Calculations on a NbAs(110) slab (space group I41md) (7.3 Å film) with LDA yield a mean distance to the nearest neighbour of 2.520 Å, a distance between the film's outermost nuclei of 6.288 Å and a shortest distance between two atoms of 2.450 Å.

Calculations on a Fe substitutional on Co (FeCo) in fluorite-type CoSi2 (1 in 8) with r²SCAN yield a density of states within about 0.4 eV of the Fermi level of 0.383 states/eV per atom.